[r2SCAN ΔSCF] a-InGaZnO₄ (cooling rate 3 K/ps), Ga atom (with a share of the trapped electrons; neighbours O at 1.85, 1.93 and 2.03 Å; nearest metal Ga at 2.54 Å; 1.59 Å from the defect) at an O vacancy with one H 2.2 Å away (charge -1; as H on metal; the missing O was bonded to 2 Ga and 1 Zn; the metals nearest to the vacant site are Ga at 1.6 Å, Ga at 1.6 Å, Zn at 2.1 Å, Ga at 3.2 Å and Zn at 3.4 Å) (remark: not checked against measurements; a learned potential made the glass; metals trap two of the electrons, and in HSE06 such forms are almost never as stable as charge +1; without the cell's charged background, about 0.2 eV higher per unit of positive charge): core-level Ga 2p binding-energy shift (relative to its element's mean in the defect-free film) = -0.18 eV
[PBEsol] Ru₅₄W₃₆C₁₀ as a non-crystalline solid, melt-quench model (remark: a learned potential made the glass): density = 14.8 g/cm³
[PBEsol ΔSCF on r2SCAN+rVV10 geometries] (101) surface of α-cristobalite SiO₂ with a single-silanol density of 4.9 nm⁻², Sb atom (in a molecule with no bond to the surface; bonded to 3 O) of intact adsorbed Sb(OEt)3, surface coverage 0.61 nm⁻² (remark: its lab check passed, but had no case like this; its calibration, in a metal, may not carry over; less sure, as electrons probably drifted into a level that the hole pulls down): core-level Sb 3d5/2 binding energy (from the vacuum level of the adsorbate-free surface, calibrated to one measured line) = 535.85 eV
[r2SCAN ΔSCF on HSE06 geometries] amorphous SiO₂ with an orthorhombic Hf₀.₅Zr₀.₅O₂(100) overlayer, Hf atom (bonded to 5 O at 1.97 to 2.24 Å and 1 N at 2.16 Å; bonded to the added N; 1.5 Å into the orthorhombic Hf0.5Zr0.5O2 from the interface) at an O vacancy with added N (charge +3; spin moment 2 μB; 0.1 Å into the orthorhombic Hf0.5Zr0.5O2 from the interface) in a stack (remark: atoms' shifts narrowly missed their lab check; one small model of the interface; the alloy is an ordered stand-in; the mean of any spin-split line; includes a wider rearrangement of the stack; atoms move off their sites; the frozen core made Hf's shifts 21% too large in test molecules): core-level Hf 4f binding-energy shift (relative to the same atom without the defect) = 0.74 eV
[PBEsol ΔSCF on r2SCAN+rVV10 geometries] aminated m-HfO₂(001) with 3.8 bridging NH₂/nm² and 3.8 bridging OH/nm², surface Hf atom (bonded to 5 O and N, and to O of the adsorbate; 1.2 Å below the adsorbate-free surface's top heavy atom) beside the adsorbed product of the step N-H* + MoO2Cl2 → N-MoO2Cl* + HCl, surface coverage 0.95 nm⁻² (remark: its lab check passed, but had no case like this; the surface is metastable, as it has a lower form; the product may have lower forms; less sure for a transition metal in a compound): core-level Hf 4f7/2 binding-energy shift (relative to the substrate's own line) = -0.07 eV
[optB88-vdW//rev-vdW-DF2] surface reaction TaH₃(a) → TaH₂(a) + H(a) on the N termination of ε-TaN(10-11) (remark: the same calculation in rev-vdW-DF2 missed its lab check): activation barrier from the adsorbed reactant = 0.62 eV
[ωB97M-V/C-PCM//B3LYP-D4] the aqueous cleavage of the Nb-O bond of NbO(OH)2-ONbO(OH)2 (a cluster model of Nb2O5) by HF2⁻, 3 further explicit waters, etchant at 1 mol/L, a path on which the metal first binds the new group (remark: this method missed its lab check; rough, as its top isn't a saddle; the metal has fewer neighbors than in many solids, so may react far more easily than its film; the metal may hold too few waters; ωB97M-V's barriers on metals are below measured ones; forms with a further bridge, which can be much lower, were left out): log10 of the Eyring rate per bond in s⁻¹ (25 °C, 1 mol/L of etchant) = 1.6
[DD-r2SCAN] bixbyite In2O3 in Ia-3, Re on In's site, on the In site with 6 O neighbours at a mean 2.19 Å, net spin 0 μB at charge +4 and 1 μB at charge +3: transition level above valence band (+4/+3) = 0.98 eV, transition level below conduction band (+4/+3) = 2.54 eV
[rev-vdW-DF2] RuF₅ adsorbed on CsCl-type RuSi(110), Ru/Si termination, H precoverage 10.3 nm⁻², periodic surface cell of 0.97 square nanometres (remark: the layer rearranges into a higher form than its reference, and a lower one may exist; it may split as it lands): net Bader charge on the adsorbate = -2.67 e, work function change on adsorption = 0.95 eV, highest harmonic wavenumber of the adsorbate = 586 cm-1
[BEEF-vdW on rev-vdW-DF2 geometries] uncoated AlN(10-10) substrate, ordered monolayer of the alcohol C8H18O (R-OH → RO* + H*, R = octyl, H* on a surface anion) (remark: this kind of calculation missed its lab check): packing density with the lowest energy per molecule (out of 2.59, 3.24 and 4.32) = 3.24 molecules/nm²
[r2SCAN] GaSb in F-43m, under a constant hydrostatic pressure of 8 GPa, in shear on (111) along [11-2], other stresses relaxed, stress and strain counted from the hydrostatic state: strain enthalpy (at 21% shear strain) = 75.7 meV/atom, strain enthalpy (at 24.5% shear strain) = 94.6 meV/atom, strain enthalpy (at 28% shear strain) = 113.2 meV/atom
[ωB97M-V/SMD//B3LYP-D4] aqueous-phase Si–N bond cleavage by H2O in the silicon nitride model cluster Si(NH₂)₃-NH₂, +2 explicit H2O, pure H2O, associative (remark: this method missed its lab check; ωB97M-V's Si-N barriers are far below those from measured etch rates): Gibbs energy barrier at 25 °C (largest rise from the reactants or any minimum reached first) = 79.9 kJ/mol, log10 of the Eyring rate per bond in s⁻¹ (25 °C, in pure water) = -1.2
[DD-r2SCAN] 4H-carborundum, P atom occupying a C lattice site next to a Cl atom occupying a C lattice site, minimum-energy configuration at every charge state (remark: the pair may not be bound; not checked against measurements): relaxation volume (charge +1, Fermi level at the valence band top) = 25.0 Å³, relaxation volume (charge +1, Fermi level at the conduction band bottom) = 25.5 Å³, slope of the formation energy with tensile biaxial strain in the (001) plane (charge +1, Fermi level at the valence band top) = -679 meV/%, slope of the formation energy with tensile strain under uniaxial stress along [100] (charge +1, Fermi level at the valence band top, minimum over orientations) = -309 meV/%, slope of the formation energy with tensile strain under uniaxial stress along [100] (charge +1, Fermi level at the valence band top, maximum over orientations) = -243 meV/%
[r2SCAN+rVV10//rev-vdW-DF2] Ru(acac)2(CO)2 adsorbed on Ru(0001) precovered with 23.9 B per nm², 1.59 nm² cell, acac: acetylacetonate (remark: the same calculation in rev-vdW-DF2 missed its lab check on clean surfaces; the surface itself rearranges; the search may have missed a lower arrangement of the layer): adsorption energy (negative if bound) = -2.09 eV, change in adsorption energy from the clean surface (positive if weaker) = 1.61 eV
[LAK on r2SCAN geometries] non-crystalline Ga-Zn oxide of metal composition Ga:Zn = 2:1, Ga atom (bonded to 5 O; 2.77 Å from the defect) at interstitial H (charge -1; as a hydroxyl; nearest metals Ga at 2.5 Å, Zn at 2.5 Å, Zn at 2.5 Å, Zn at 2.6 Å and Ga at 2.7 Å) (remark: such values missed their lab check; a learned potential made the glass; metals trap two of the electrons; includes a lasting rearrangement of the glass): quadrupole coupling C_Q of ⁷¹Ga = -8.5 MHz
[PBEsol at r2SCAN's lattice] zinc-blende ZnSe in F-43m, In on Zn's site next to N on Se's site, charge 0, C3v symmetry: mean distance from N to 3 Zn neighbours (for the defect's N, 64-site cell, one k-point) = 1.993 Å
[ωB97M-V//ωB97X-D3(BJ)] gas-phase ligand exchange between Ga(CH₃)₃ and SiCl(CH₃)₃ to form Ga(CH₃)₂Cl and Si(CH₃)₄ (remark: not checked against measurements): reaction enthalpy at 298 K = -37.1 kJ/mol, Gibbs energy of reaction at 100 °C and 1 bar = -32.2 kJ/mol, Gibbs energy of reaction at 200 °C and 1 bar = -31.3 kJ/mol, Gibbs energy of reaction at 300 °C and 1 bar = -30.4 kJ/mol, Gibbs energy of reaction at 400 °C and 1 bar = -29.5 kJ/mol
[r2SCAN+rVV10] β-phase ZrF₄(100) with a single added ZrF₄ unit, ligand transfer F* + SOCl2 → Cl* + SOFCl, which hands Cl to the added Zr atom (originally bonded to 6 F), in-plane supercell area: 1.54 nm2: Cl-Zr distance at the transition state (a bond that the reaction forms) = 2.44 Å, S-F distance at the transition state (a bond that the reaction forms) = 2.17 Å, S-Cl distance at the transition state (a bond that the reaction breaks) = 3.16 Å, F-Zr distance at the transition state (a bond that the reaction breaks) = 2.04 Å, lower bound on the transition state's imaginary frequency = 175 cm-1
[r2SCAN] Hf at the Σ11 (113)[1-10] symmetric tilt grain boundary in fcc Cu, one solute atom per 0.85 nm² (remark: not checked against measurements): free-surface segregation energy from a substitutional site in bulk Cu (negative if bound) (solute left where the cleavage finds it) = 0.17 eV
[a collision-limit estimate on PBE0-D3(BJ)] gas-phase reaction [CaMe2]2 → 2 CaMe2 (remark: not checked against measurements): log10 of an upper bound on the high-pressure rate constant in s⁻¹ (200 °C) = -4.1, log10 of an upper bound on the high-pressure rate constant in s⁻¹ (300 °C) = 0.0, log10 of an upper bound on the high-pressure rate constant in s⁻¹ (400 °C) = 2.9
[rev-vdW-DF2] the transition state for diffusion of Si into the Ir(111) surface, 1.7 Si atoms/nm², between its most stable site on the surface and that 2.15 to 4.3 Å deep (remark: the saddle leads to a state with a displaced host atom): height of Si above the clean surface's top atoms = -3.06 Å, distance from Si to the nearest Ir = 2.21 Å, Bader charge of Si = 2.03 e
[ωB97M-V/SMD//B3LYP-D4] silicon–oxygen bond rupture by F⁻ in water for the SiF₃–OGa(OH)₂(H₂O) cluster representing gallium silicate, associative pathway, 3 additional explicit waters, etchant concentration 1 mol/L (remark: this method missed its lab check; the metal has fewer neighbors than in many solids, so may react far more easily than its film; the metal may hold too few waters; forms with a further bridge, which can be much lower, were left out): Gibbs energy barrier at 25 °C (largest rise from the reactants or any minimum reached first) = 31.8 kJ/mol, log10 of the Eyring rate per bond in s⁻¹ (25 °C, 1 mol/L of etchant) = 7.2
[HSE06] zircon-type hafnium orthosilicate, N atom occupying an O lattice site, total magnetic moment 2 μB for q = +3 and 1 μB for q = +2, metastable configuration at q = +2 (remark: one charge is never the lowest (negative U); the same atoms are lower as another defect; the spin is unsure): mass-weighted displacement ΔQ between the charge states (+3/+2) = 3.63 amu^½ Å, largest displacement of an atom between the charge states (+3/+2) = 0.51 Å
[r2SCAN+rVV10] a free-standing (110) film of 6 cation layers cut from rutile (P42/mnm) TiO2, 2×1 cell, bare, doped with 1 Mg for Ti and 1 O vacancy per 38 Å² cell, dopants in the outermost cation layer (remark: this method missed its lab check): segregation energy from the film's middle (negative if favorable) = -0.507 eV per Mg